First-principles data

Sr₅Bi₂OTe in #123 was studied in r2SCAN meta-GGA, where its θD^el equals 219.2 K. Within r2SCAN meta-GGA, MgZrS₂ in #194 is found to have a θD^el of 518.2 K. Within DFT (PBEsol), InGaAl2O6 in Cm is found to have a θD^el of 386.6 K. Within DFT (PBEsol), Sr3NbN3 in Cmcm (on the lattice of Ca3NbN3) is found to have a θD^el of 379.3 K. TiRhCoGa in #216 was studied in PET-OMat-S (machine-learned potential), where its θD^el equals 365.4 K. Within PET-OMat-S (machine-learned potential), Ni₃Fe in #47 is found to have a θD^el of 478.4 K. Measurements on Ni3Fe (phase not stated) find a Debye temperature of 400 K (calorimetric, approximate value, specific heat). Within DFT-LDA, RbInAsH in #186 is found to have a θD^el of 242.0 K. YSc₄GaN₆ in #156 was studied in r2SCAN meta-GGA, where its θD^el equals 723.5 K. Within r2SCAN meta-GGA, BeSc₂SiN₄ in #121 is found to have a θD^el of 580.4 K. WMoCr₂C₂ in #6 was studied in r2SCAN meta-GGA, where its θD^el equals 585.2 K. Mg₂Al in #11 was studied in SevenNet-l3i5 (machine-learned potential), where its θD^el equals 256.8 K. PbSi₄O₉ in #188 was studied in r2SCAN meta-GGA, where its θD^el equals 536.6 K.